Calculated properties

Formula, Symmetry, Case, Theory, Remark, Result
W, Pm-3n, "A15 structure, in shear on (001) along [110], other stresses relaxed", GGA-PBEsol, -, true shear stress (at 21% shear strain) 18.9 GPa; true shear stress (at 24.5% shear strain) 20.2 GPa
"amorphous mixed oxide of indium, gallium and zinc in the atomic proportions 3:1:1", -, "In atom (with a share of the trapped electrons; neighbours O at 2.16, 2.17, 2.30 and 2.36 Å; nearest metal Ga at 2.66 Å; 4.73 Å from the defect) at an O vacancy holding one H (charge -1; as H on metal; the missing O was bonded to 2 In and 1 Ga; nearest metals In at 2.0 Å, Ga at 2.2 Å, In at 2.3 Å, In at 3.4 Å and Ga at 3.6 Å)", r²SCAN, "not checked against measurements; a learned potential made the glass; metals trap two of the electrons, and in HSE06 such forms are almost never as stable as charge +1; without the cell's charged background, about 0.2 eV higher per unit of positive charge; with the core hole its sign may differ", initial-state In 1s binding-energy shift (relative to its element's mean in the defect-free film) 0.34 eV; initial-state In 1s binding-energy shift (relative to the same atom without the defect) -0.17 eV